* Al3Li [Pm-3m], Al on Li's site paired with interstitial Li, lowest such form found: RPBE + dilute-defect thermodynamics (remark: not checked against measurements) apparent activation energy of defect formation at 300 °C in the perfectly stoichiometric compound 2.19 eV, effective formation energy at 300 °C with 0.2 at.% excess Al 2.18 eV, effective formation energy at 300 °C with 0.2 at.% excess Li 2.21 eV
* Mo + Re system (two neutral atoms in free space), lowest-energy state found, zero impact parameter, as a function of c.m. collision energy: scalar-relativistic r2SCAN (remark: not checked against measurements) minimum internuclear distance at a collision energy of 300 eV 0.941 Å, minimum internuclear distance at a collision energy of 1000 eV 0.714 Å, minimum internuclear distance at a collision energy of 3000 eV 0.525 Å